HSE06 predicts that a trivalent silicon defect bonded to three carbon atoms near the interface of SiO2 on the polar faces of 4H-SiC (0.8 Å into the 4H-SiC from interface 1, the Si face, (0001), of 4H-SiC against SiO2, total charge -1, reaction: Si-H + H in a bond of the channel → bare Si + H2) (remark: one path at one site in one model; the bonds that change differ from those named; an end point may not be fully relaxed; the path dips below its end; this method missed its lab check) has an energy of the final state relative to the neutral dangling bond alone, H2 in the gas and an electron at the conduction edge of 4H-SiC of 0.01 eV.